- Hf2GaC (R-3m), +1.5% uniaxial strain along [11-20]: HSE06 hybrid DFT density of states within about 0.2 eV of the Fermi level 0.233 states/eV per atom, mean Fermi velocity 6.607 10⁵ m/s, energy relative to the unstrained cell 2.848 meV/atom, uniaxial stress, positive in tension 3.712 GPa
- intermetallic HfPd2Cu (I4/mmm, No. 139): optB88-vdW density of states within about 0.2 eV of the Fermi level 0.386 states/eV per atom, mean Fermi velocity 5.369 10⁵ m/s
- intermetallic Sr2Ag (Pnnm, No. 58): OFR2 density of states within about 0.2 eV of the Fermi level 0.719 states/eV per atom
- intermetallic Pd2Cu2Zn (I4/mmm, No. 139): DFT-LDA density of states within about 0.2 eV of the Fermi level 0.235 states/eV per atom
- intermetallic NiZn4Cu2 (I4/mmm, No. 139): GGA-PBEsol density of states within about 0.2 eV of the Fermi level 0.292 states/eV per atom
- BaRh2Sn (R-3m), -1.5% uniaxial strain along [0001]: HSE12s density of states within about 0.2 eV of the Fermi level 0.336 states/eV per atom, mean Fermi velocity 6.658 10⁵ m/s, energy relative to the unstrained cell 1.115 meV/atom, uniaxial stress, positive in tension -1.169 GPa
- intermetallic Ti2NbMg (P4/mmm, No. 123), at the lattice parameters of Ti2NbIn: r²SCAN+D3(BJ)-ATM density of states within about 0.2 eV of the Fermi level 1.222 states/eV per atom, mean Fermi velocity 2.707 10⁵ m/s
- Nb4C3N (P4/mmm, No. 123), at the lattice parameters of Hf4C3N: vdW-DF-cx density of states within about 0.2 eV of the Fermi level 0.464 states/eV per atom
- intermetallic TiHfNi (Fmmm, No. 69), at the lattice parameters of TiTaNi: optPBE-vdW density of states within about 0.2 eV of the Fermi level 1.082 states/eV per atom
- NiB (Cmcm), +4.5% shear strain between [100] and [010]: AM05 density of states within about 0.2 eV of the Fermi level 0.293 states/eV per atom, mean Fermi velocity 4.451 10⁵ m/s
- cobalt tungsten nitride (CoWN2) (P63mc, No. 186): r2SCAN meta-GGA (remark: not the ground state) density of states within about 0.2 eV of the Fermi level 0.258 states/eV per atom, spin polarisation near the Fermi level -46.16 %, largest spin moment on one atom 2.225 μB
- intermetallic LaLu2Zn (P4mm, No. 99), at the lattice parameters of LaSc2Zn: GGA-PBEsol density of states within about 0.2 eV of the Fermi level 1.000 states/eV per atom, mean Fermi velocity 3.198 10⁵ m/s, Drude plasma energy (mean over directions) 3.691 eV, Drude plasma energy (in the basal plane) 4.122 eV, Drude plasma energy (along c) 2.624 eV, resistivity times mean free path, ρλ (mean over directions) 14.80 10⁻¹⁶ Ω m²
- intermetallic RuCo2Ni2 (R-3m, No. 166), biaxial ε_∥ = -0.8%, (0001) plane: HISS density of states within about 0.2 eV of the Fermi level 0.422 states/eV per atom, spin polarisation near the Fermi level -41.49 %, largest spin moment on one atom 1.846 μB
- intermetallic NbAuLi (Cmme, No. 67), at a pressure of 12 GPa: WC density of states within about 0.2 eV of the Fermi level 0.528 states/eV per atom
- intermetallic Ti2Cr (Cmcm, No. 63), under uniaxial strain of +2.4% in the [010] direction, other dimensions fixed: MN15-L density of states within about 0.2 eV of the Fermi level 1.350 states/eV per atom
- Ti2V3Pd (R-3m): GGA-PBEsol density of states within about 0.2 eV of the Fermi level 0.874 states/eV per atom, shear modulus (Hill average) 75.48 GPa, Young's modulus (Hill average) 198.3 GPa, elastic constant C11 262.9 GPa, elastic constant C12 126.6 GPa, elastic constant C13 125.0 GPa